MgLuScIn (F-43m), on the lattice of MgLaScIn; AM05; N(E) within ~0.2 eV of E_F: 0.841 states/eV per atom; mean Fermi velocity ⟨v_F⟩: 3.119 10⁵ m/s